Computed values

## interstitial B near the interface of SiO2 on Si3N4, 1.1 Å into the amorphous Si3N4 from interface 2, bonded to 1 N + 2 O at charge +3, bonded to 1 N + 1 O + 1 Si at charge -1, Fermi level at the VBM of amorphous Si3N4, against α-rhombohedral B
DFT-HSE06 results
remark: one site in one model; includes a wider rearrangement of the stack; its rebonding leaves an atom further out short of a bond; the defect moves or rebonds away from this site; not checked against measurements
formation energy (q = +2): -0.35 eV

## Si on Hf's site near the interface of monoclinic HfO2(001) on amorphous SiO2, 1.3 Å into the monoclinic HfO2 from interface 1, at a site bonded to 7 O, Fermi level at the VBM of monoclinic HfO2, against Si and hcp Hf
HISS results
remark: one site in one model; a hybrid's energy for a metal is a doubtful reference; not checked against measurements
formation energy (q = +2): -0.20 eV
formation energy (q = +1): 1.83 eV
formation energy (q = 0): 3.21 eV
formation energy (q = -1): 9.35 eV
formation energy (q = -2): 14.93 eV